Calculated properties

Crystal  Space group  Case  Theory  Remark  Work function [eV]
monoclinic RuNiGeSi (001)  P2₁  film thickness 9.3 Å  DFT-PBEsol  -  4.54
Ti2AlC  R3m  (11-20) surface, 4.5 Å film  DFT-HSE06  -  3.50
MnCu4In  P63mc  (10-10) surface, 12.7 Å film  DFT-PBEsol  -  4.52
monoclinic Ba₄Sr₂Ca₃ (010)  C2/m  film thickness 9.3 Å  HISS  -  2.46
PrCd₂  -  film with its surfaces parallel to the (101̄0) planes, approximately 9 Å thick, with In on the outermost Cd sites  MGGAC  -  4.49
tetragonal Ti₂NbCN₂ (100)  I4mm  film thickness 4.6 Å  DFT-HSE06  -  3.38
Co4Zn  I4/m  (110) surface, 11.8 Å film  DFT-HSE06  doubtful: the cells may be in different spin or electronic states, so their differences needn't come from the stated change  3.74
YNi2Zn  Pmma  (001) surface, 19.6 Å film  r2SCAN+rVV10  -  3.59